zincblende SiC, Mo(Si) defect / DFT-HSE06 / distance from the Mo atom to its nearest neighbour, C (charge +2): 1.94 Å / displacement of the Mo atom from the lattice site (charge +2): 0.01 Å / distance from the Mo atom to its nearest neighbour, C (charge +1): 1.98 Å / displacement of the Mo atom from the lattice site (charge +1): 0.00 Å / distance from the Mo atom to its nearest neighbour, C (charge 0): 2.01 Å / displacement of the Mo atom from the lattice site (charge 0): 0.01 Å